{"formula": "bare tetragonal SrTiO3(001), SrO-ended", "xc": "r2SCAN ΔSCF on r2SCAN+rVV10 geometries", "remark": "its lab check passed, but had no case like this; the real surface's full reconstruction is left out; its calibration, in a metal, may not carry over", "bulk-like Sr 3d5/2 binding energy at about 4 Å depth (vacuum-level reference, calibrated using one measured line) [eV]": 135.56, "bulk-like Ti 2p3/2 binding energy at about 4 Å depth (vacuum-level reference, calibrated using one measured line) [eV]": 459.58}
{"formula": "gaseous bis(pentamethylcyclopentadienyl)strontium (Sr(C5Me5)2)", "case": "Sr atom (bonded to 10 C), isolated molecule", "xc": "PBEsol ΔSCF on r2SCAN+rVV10 geometries", "remark": "its lab check passed, but lacked some of these elements; its calibration, in a metal, may not carry over", "E_B(Sr 3d5/2) (E_vac = 0, calibrated to one experimental line) [eV]": 138.75}